Within rev-vdW-DF2, Ge adatom on a freestanding h-BN monolayer is found to have an equilibrium charge state at midgap of 0.00 e.